Calculated properties

We ran r²SCAN+rVV10 on the (110) surface of Pb3SnTe4 (Pm-3m) (ending in half a plane of Pb2Te2 over PbSnTe2) and found that its surface formation energy is 0.42 J/m2.
We ran r2SCAN on Ba3In(BO3)3 (10-11) (R-3) (terminated by half a plane of InO2 over 2 O) and found that its surface formation energy is 1.10 J/m2.
When LaCo2AsN (112) (Cmcm) (terminated by Co over As) is calculated with r2SCAN, the surface formation energy is 0.95 J/m2.
We ran r2SCAN on the (110) surface of Y5Al3C4 (P4/mbm) (ending in half a plane of Al over Al) and found that its surface formation energy is 1.37 J/m2.